First-principles data

WPt8 [I4/mmm], substitutional Ag on the Pt site (Ag_Pt) (next to 10 Pt and 2 W), 1 of 24 replaced
functional: r2SCAN
energy of substitution: 0.60 eV

BaIn2Te4 [I422], neutral Te on the In site (Te_In), periodic cell with 28 atoms
functional: TM
net spin magnetisation per cell: 1 μ_B
largest local spin magnetic moment μ_spin: 0.210 μ_B

MnSn4Te5 [I4], neutral Cu interstitial, 30-atom cell
functional: PBEsol
remark: not the ground state; doubtful: the moment doesn't fit the electron count, so bands are partly filled on this k-mesh
net spin magnetisation per cell: 14.78 μ_B
largest local spin magnetic moment μ_spin: 4.310 μ_B

MgCoF4 [Cmmm], substitutional O on the F site (O_F) (next to 1 Co and 2 Mg), 12.5% O-doped, +1% (001) epitaxial strain ({001} in tetragonal indexing)
functional: PBEsol
calculated largest energy gap near the Fermi level: 0.534 eV
calculated E_gap (HOMO-LUMO): 0.127 eV

BaZnP(010) [C2/m], 12.5 Å thick film
functional: BEEF-vdW
electron affinity: 2.83 eV

FePdP(100) [P4/nmm], 7.2 Å thick film
functional: r²SCAN+rVV10
work function φ: 5.03 eV

NaO3(010) [Imm2], 8.1 Å thick film
functional: HSE06
calculated energy gap: 0.00 eV

EuIrSn2(010) [Cmcm], 11.0 Å thick film
functional: HISS
net magnetic moment μ: 1.76 μ_B/atom